First-principles data

binary-encounter-Bethe (BEB) theory on G0W0 levels//ωB97X-D3(BJ) gives gaseous AlCl2(SH) (name: dichloro(sulfanyl)aluminium) (remark: not checked against measurements) a total EI cross section (100 eV) of 12.5 Å², a total EI cross section (200 eV) of 9.45 Å², a total EI cross section (500 eV) of 5.31 Å² and a total EI cross section (1000 eV) of 3.16 Å².
ωB97M-V/SMD//B3LYP-D4 gives the aqueous cleavage of the Si-Ge bond of SiH2(GeH3)-GeH3 (a cluster model of SiGe) by OH⁻ (2 further explicit waters, etchant at 1 mol/L, associative path) (remark: this method missed its lab check) an E_elec(RC) rel. to isolated reactants of -20.6 kJ/mol, an electronic energy ΔE of the first TS (formation of the silicon-oxygen bond) with the isolated reactants as zero of -14.3 kJ/mol, an electronic energy change from the separated reactants to the first intermediate (adduct) of -41.6 kJ/mol, an electronic energy ΔE of the second TS (rupture of the Si–Ge bond) measured from the separated reactants of -26.5 kJ/mol, an electronic energy ΔE of intermediate 2 (after bond scission, with a new group bound to the centre) referenced to the free reactants of -54.4 kJ/mol and a ΔE_el of the H-transfer transition state TS3 vs. separated reactants of -24.9 kJ/mol.
r2SCAN-D4/SMD//B3LYP-D4 gives the aqueous cleavage of the Si-N bond of Si(NH2)3-NH2 (a cluster model of silicon nitride) by acid hydrolysis with H3O⁺ (4 further explicit waters, etchant at 1 mol/L, associative path) (remark: this method missed its lab check) a reactant-complex free energy at 25 °C, referenced to the free reactants of -32.6 kJ/mol, a G(TS1) − G(separated reactants) for Si–O formation at 25 °C of -13.3 kJ/mol, a G(INT2, adduct) − G(separated reactants) at 25 °C of -30.6 kJ/mol, a relative free energy ΔG of the adduct INT3 at 25 °C with the separated reactants as reference of -99.8 kJ/mol, a ΔG of adduct intermediate IM4 with respect to the separate reactants at 25 °C of -101.3 kJ/mol and a fourth transition-state free energy with respect to infinitely separated reactants (silicon–nitrogen bond cleavage, 25 °C) of -59.5 kJ/mol.
r2SCAN on HSE06 geometries predicts that a defect pair of As on the N site and Fe on the Ga site in wurtzite GaN in P6₃mc, no. 186 (charge +2, spin 5/2, about Cs symmetry, nucleus: N with 1 Fe at 1.91 Å and 3 Ga at 1.95 to 1.99 Å, 1.91 Å from the atom with the most spin, mean of 2 alike) (remark: a state with opposed spins is lower; not HSE06's ground state; not a gapped ground state in this method; in a test radical the isotropic part was over 25% off the all-electron value) has an isotropic part of the nitrogen-14 hyperfine tensor of 4.71 MHz and a ¹⁴N dipolar HFCC A_dip (A∥ = A_iso + 2A_dip) of 0.61 MHz.
r2SCAN on PBEsol geometries predicts that Ti₄₅C₃₀N₂₅ in the amorphous state (melt-quenched) (remark: some light atoms bonded to each other; a learned potential made the glass) has an estimated proportion of the projected density of states (PDOS) at E_F due to Ti of 88 %, an estimated proportion of the projected density of states (PDOS) at E_F due to C of 7 % and an estimated proportion of the projected density of states (PDOS) at E_F due to N of 5 %.
PBEsol ΔSCF on r2SCAN+rVV10 geometries predicts that a C atom (in a molecule with no bond to the surface; bonded to O and 2 C; one of 2 alike) of intact adsorbed hexafluoroacetylacetone (enol) on am-SiO₂ with a surface concentration of 4.1 Si-CH₃ moieties per nm² (coverage 0.69 per nm²) (remark: not checked against measurements; one small patch, and a learned potential made the glass; at best metastable, as a reacted form is lower) has a core-level C 1s binding-energy shift (relative to C bonded to O and 2 C in gaseous Hhfac, a mean over 2 such atoms) of -1.38 eV.
harmonic transition-state theory on r2SCAN+rVV10//rev-vdW-DF2 predicts that α-H elimination from adsorbed CpRu(CO)2(C2H5) to CpRu(CO)2(CHCH3)* + H* on Ru(0001) precovered with 7.5 NH/nm² (1.59 nm² cell) (remark: the same calculation in rev-vdW-DF2 missed its lab check on clean surfaces' barriers; the layer has a lower arrangement that the search missed; only an estimate, as no saddle converged; may be too fast, as any rise to the separated fragments isn't counted) has a log10(k_f/s⁻¹) at 200 °C of 8.1, a log10(k_f/s⁻¹) at 300 °C of 8.9, a log10(k_f/s⁻¹) at 400 °C of 9.5 and a common logarithm of the reaction probability per surface collision from the gas phase at 300 °C, layer blocking not included of 0.0.
HSE06 gives O on the P site in InAl₃P₄ in P4̄3m, no. 215 (an ordered alloy, with the pure elements as reservoirs) (remark: not checked against measurements) an E_form (E_F at midgap) of -1.26 eV, a thermodynamically stable charge state at E_F = E_VBM + E_g/2 of 1 e, a ΔE_f(q = +1) with the Fermi energy at the VBM of -2.46 eV and a ΔE_f(q = -1) with the Fermi energy at the VBM of 0.49 eV.